Calculations on arsenic-doped Si<sub>3</sub>Ge (P-4m2) containing 2.5×10²⁰ cm⁻³ of substitutional As_Si (0.694% of that sublattice) (ordered alloy, periodic array of neutral dopants, site beside 2 Si and 2 Ge, at the undoped r2SCAN lattice, site symmetry mm2, no spin-orbit coupling) with TASK on r2SCAN geometries (remark: the same calculation in HSE06 missed its lab check; another form is close in energy, and other methods may prefer it) yield a calculated change in the gap between the host-like VBM and CBM on doping of -0.016 eV.